Simulation summary

- clean monoclinic ZrO2(-111) surface, Si atom (in SiH3; bonded to 3 H, and to O of the surface) of reacted Si2H6 (split into SiH3 (on O) and SiH3 (on Zr)), adsorbed at a surface density of 0.75 × 10¹⁴ per cm²: r²SCAN on r²SCAN+rVV10 geometries (remark: other products may be lower) Bader charge of Si (ground state) 2.77 e, Bader charge of Si (with the core hole, counting its charge) 2.16 e, adsorbate's gain of Bader electrons with the core hole (which overstates the charge transfer) 0.30
- coherently strained Ru on Hf(0001): RPBE (remark: the same calculation in r2SCAN+rVV10 missed its lab check on wetting; the slab's magnetism may be an artefact) energy per atom to add monolayer 1 from the unstrained bulk metal (negative if it wets) -0.08 eV, energy per atom to add monolayer 2 from the unstrained bulk metal 1.55 eV, energy per atom to add monolayer 3 from the unstrained bulk metal 0.68 eV, change in surface energy from the first monolayer, against the bulk metal -0.13 J/m², binding energy per atom of the first monolayer against free atoms (positive if bound) 6.05 eV, energy per atom to bury the first monolayer under the substrate's top layer -0.32 eV
- wurtzite Al0.75Sc0.25N doped with O (6.25% of anion sites), charge-compensated by cation vacancies (2.08% of cation sites), (0001) growth plane, 0% biaxial strain, one quasi-random Al35Sc12N45O3 simulation cell, free of domain walls: DFT (LDA) (remark: the same calculation in r2SCAN+rVV10 missed its lab check) piezoelectric constant d33,f of a clamped film (along its normal) 9.66 pm/V
- gaseous SnF3I⁺, doublet, cation of: trifluoroiodotin: ωB97X-D3(BJ) zero-point energy 0.180 eV, lowest harmonic wavenumber 57 cm-1, highest harmonic wavenumber 728 cm-1
- As + Kr system (two neutral atoms in free space), stationary Kr atom bombarded by As at the stated lab energy, classical treatment, repulsive wall only, lowest state found: scalar-relativistic r²SCAN (remark: not checked against measurements) nuclear stopping cross section (at 189 eV) 420 eV Å², nuclear stopping cross section (at 568 eV) 753 eV Å², nuclear stopping cross section (at 1894 eV) 1350 eV Å², nuclear stopping cross section (at 5682 eV) 2120 eV Å²
- monoclinic HfO2 [P21/c], Br on O's site, on the O site with 3 Hf neighbours at a mean 2.08 Å, net spin 0 μB at charge +1 and 1 μB at charge 0: HISS (remark: from an extrapolated curve; such values missed their lab check) relaxation energy (charge 0, from the geometry of charge +1) 0.81 eV, Huang Rhys factor (charge 0, from the geometry of charge +1) 21
- MgO(100), bare before modification, with each of 2.8 O per nm² replaced by 2 Cl, reaction O(surface) + 2 HCl(g) → 2 Cl(surface) + H2O(g), 1.41 nm² surface cell: RPBE//r²SCAN+rVV10 (remark: not checked against measurements; a rebuilt layer, which a real surface needn't reach) mean reaction energy (from zero up to this coverage) -0.68 eV, mean reaction energy (from 0.7 per nm² up to this coverage) -0.76 eV
- gas-phase dissociation TaCl4(OiPr)⁻ → TaCl3(OiPr)⁻ + Cl: ωB97M-V//ωB97X-D3(BJ) (remark: not checked against measurements; far from the other functionals; spin-contaminated) dissociation energy at 0 K 4.49 eV
- the fifth transition state in the aqueous cleavage of the Si-N bond of Si(NHSiH3)(NH2)2-NH2 (a cluster model of silicon nitride) by HF with H3O⁺, 3 further explicit waters, etchant at 1 mol/L, its parts already together, associative path; at this point: Si-N breaks: ωB97M-V/SMD//B3LYP-D4 Si-N Wiberg bond order (bond to the leaving group) 0.07, intrinsic atomic orbital charge on the central Si 1.85 e, intrinsic atomic orbital charge on the leaving N -0.86 e
- conversion of the ring species cyclo[C(CCH2)CCHCHCH]* to cyclo[C(CCH)CCHCHCH]* with release of H* onto Al/Ni-terminated NiAl(110): optB88-vdW//rev-vdW-DF2 (remark: the same calculation in rev-vdW-DF2 missed its lab check) activation barrier from the adsorbed reactant 1.03 eV
- Si, pair made of Pt on a lattice site and B on a lattice site, charge state -1, Cs symmetry: PBEsol at r²SCAN's lattice bond length B-Si (the shortest at the defect, 64-site cell, one k-point) 1.998 Å
- the gas-phase dissociation GaH2(OH) → GaH2 + OH: PBE0-D3(BJ)//ωB97X-D3(BJ) (remark: not checked against measurements) bond dissociation energy at 0 K 4.44 eV
- W, Si on a lattice site: RPBE (remark: the same calculation in PBEsol missed its lab check) isotropic principal value of the elastic dipole (positive if it expands the crystal) -5.8 eV
- 5-atom manganese cluster on the (111) surface of copper, before reaction with the surface: r²SCAN+rVV10 (remark: this method missed its lab check) energy of the heaped or upright form less the flat-lying form 0.73 eV
- Si-terminated fluorite NiSi2(111) / C11b WSi2(110) junction, bottom-up layer order, 4:3 surface-cell ratio, up to 1.6% applied strain, close-packed rows parallel: DFT-r2SCAN (remark: an idealized interface) interlayer spacing (between the lower NiSi2 and the upper WSi2) 2.02 Å, shortest Si-Si distance (between the lower NiSi2 and the upper WSi2) 2.38 Å, shortest Si-W distance (between the lower NiSi2 and the upper WSi2) 2.46 Å, shortest Ni-Si distance (between the lower NiSi2 and the upper WSi2) 2.33 Å, shortest Ni-W distance (between the lower NiSi2 and the upper WSi2) 2.90 Å
- Al-Ta co-doped m-HfO2 (P21/c), 6.25 cat% Al and 6.25 cat% Ta, in-plane cell vectors of the polar phase's (001) plane scaled by 0% biaxial strain, own orientation of lowest energy, one special quasi-random Hf28Al2Ta2O64 cell: r²SCAN+rVV10 (remark: not checked against measurements) shortest edge of the pseudocubic cell 4.979 Å, middle edge of the pseudocubic cell 5.219 Å, longest edge of the pseudocubic cell 5.233 Å
- F-bearing a-SiO2 in a rearranged geometry after 1:2 exchange of O for F at 2.8 O sites/nm², reaction O(surface) + F2(g) → 2 F(surface) + 1/2 O2(g), 1.45 nm² surface cell: HSE06//r²SCAN+rVV10 (remark: not checked against measurements; one patch of a glass that a learned potential made) mean reaction energy (from zero up to this coverage) -4.13 eV
- individual molybdenum adatom on a two-monolayer pseudomorphic rhenium film on Ru(0001): DFT-PBEsol (remark: the same calculation in r2SCAN+rVV10 missed its lab check on metal adatoms; the added element's arrangement is assumed) adsorption energy from the free atom (negative if bound) -5.657 eV
- the gas-phase dissociative ionization e⁻ + CF3O → COF2⁺ + F + 2 e⁻, parent molecule: trifluoromethoxy radical: ωB97M-V//ωB97X-D3(BJ) (remark: not checked against measurements) thermochemical threshold energy at 0 K 13.90 eV
- Sb atom dissolved interstitially in amorphous Si3N4, in charge state -1, EF = (E_VBM + E_CBM)/2, averaged over the most favourable site per cell: DD-PBE0 on r²SCAN geometries (remark: not checked against measurements; a learned potential made the glass; the guest binds to a flaw of the glass in some cells) solution energy (against a free Sb atom) 1.33 eV
- amorphous In-Ga-Zn oxide (In:Ga:Zn = 5:1:6), Zn atom (bonded to 4 O at 1.91 to 2.18 Å), defect-free, quenched sample 1: LAK on r²SCAN geometries (remark: such values missed their lab check; a learned potential made the glass; the sign means little, as η is near 1) quadrupole coupling C_Q of ⁶⁷Zn -23.3 MHz
- a-C:H network whose H atomic fraction is 36% (represented by C96H54), one HF molecule: transition-state theory on PBE0-D3(BJ) on r²SCAN+rVV10 geometries (remark: not checked against measurements; the glass is a bond-switching model; may hold only below about 10^2 Pa; uncertain by an order of magnitude or more; a real film may be far more permeable) log10 of the permeability in mol/(m s Pa) (dilute gas, 25 °C, median over 5 cells) -28.2
- Ir [Fm-3m], shear plane (111), shear direction [1-10], remaining stresses zero: DFT-r2SCAN strain normal to the plane (at 1.4% shear strain) 0.0 %, strain normal to the plane (at 3.5% shear strain) 0.1 %, strain normal to the plane (at 7% shear strain) 0.4 %, strain normal to the plane (at 10.5% shear strain) 0.9 %
- the gas-phase ligand exchange Ti(CH3)Cl3 + BH3 → TiHCl3 + BH2CH3: CCSD(T)//ωB97X-D3(BJ) (remark: not checked against measurements; the saddle lies below the separated products; part of the path wasn't followed, so the barrier may be higher; its basis overbinds saddles with such heavy atoms, so the barrier is probably too low) transition-state enthalpy at 298 K (relative to the separated reactants, singlet path) 6.2 kJ/mol
- polar orthorhombic (Pca21) HfO2 with La on 6.25% of the cation sites and F on 3.12% of the anion sites, stress-free, one quasi-random Hf30La2O62F2 cell: r²SCAN+rVV10 volume per cation site 33.97 Å³, mean polar displacement of the anions from their fluorite sites 0.276 Å
- gas-phase reaction GeMe3F → GeMe3 + F: r²SCAN-D4//PBE0-D3(BJ) bond dissociation enthalpy at 298 K 553.9 kJ/mol
- Si0.5Ge0.5(100)-(2×1), with one H on each dimer atom, etch step (*GeH)(*Si)2SiH + H2O(g) → (*Si)2SiH(OH) + *GeH2 (H2O breaking the Si-Ge dimer bond), at the Si that starts bonded to H at 1.49, Si at 2.35, Si at 2.36 and Ge at 2.46 Å, whose 2.46 Å bond breaks, 1.22 nm² cell: r²SCAN+rVV10 (remark: one random arrangement of the alloy) zero-point correction to the activation barrier (from the adsorbed state) 0.01 eV, zero-point correction to the transition-state energy (relative to the separated reactants) 0.05 eV, zero-point correction to the adsorption energy before reaction 0.04 eV, zero-point correction to the reaction energy (from the separated reactants to the product) -0.01 eV
- layered hexagonal phase of AlN containing zinc at 8.33% and hafnium at 8.33% of the cation sites, constrained to stay flat, stress-free, Al40Zn4Hf4N48 SQS supercell, one configuration: DFT-PBEsol (remark: not checked against measurements) energy relative to the wurtzite phase 153.6 meV per formula unit
- wurtzite AlN [P63mc], interstitial C, charge 0, spin 1, about Cs symmetry, nucleus: N with 4 Al at 1.88 to 1.92 Å, 2.9 Å from the atom with the most spin: DFT-HSE06 (remark: the ground state is unsure) net p spin on the atom (in its PAW sphere) 0.027 electrons
- gas-phase reaction Mo(N(CH3)2)4 + SiH3OH → Mo(N(CH3)2)3(OSiH3) + HN(CH3)2, second reactant: a molecular model of a lone silanol, in its smallest model; surface modeled: silica: ωB97M-V//ωB97X-D3(BJ) (remark: not checked against measurements) activation enthalpy at 298 K (from separated reactants, singlet path) -16.8 kJ/mol
- amorphous In-Zn oxide (In:Zn = 1:1), In atom (bonded to 5 O; 2.86 Å from the defect) at interstitial H (charge -1; as a hydroxyl; nearest metals In at 2.7 Å, In at 2.7 Å, In at 2.9 Å, In at 3.1 Å and Zn at 3.1 Å): DFT-r2SCAN (remark: such values missed their lab check, which had only other elements; a learned potential made the glass; it may ionize in a larger cell; metals trap two of the electrons, and in HSE06 such forms are almost never as stable as charge +1; includes a lasting rearrangement of the glass; the sign means little, as η is near 1) quadrupole coupling C_Q of ¹¹⁵In 130 MHz, field-gradient asymmetry η 0.94
- Cs + Au system (two neutral atoms in free space), lowest electronic state found, relative to the separated-atom limit: scalar-relativistic ωB97M-V (remark: not checked against measurements) interaction energy (0.4 Å apart) 9107.1 eV, interaction energy (0.45 Å apart) 6376.1 eV, interaction energy (0.5 Å apart) 4621.9 eV, interaction energy (0.6 Å apart) 2584.7 eV, interaction energy (0.7 Å apart) 1497.9 eV, interaction energy (0.8 Å apart) 907.9 eV